Computed values

Crystal; Space group; Case; Functional; Average surface energy [J/m^2]; Tensile surface stress averaged over both faces and all in-plane directions [N/m]
Mo₃TaB₂C₂ (100); Amm2, No. 38; TaMoBC termination above Mo₂BC and, on the other side, Mo₂BC termination above TaMoBC; r2SCAN; 3.39; 1.7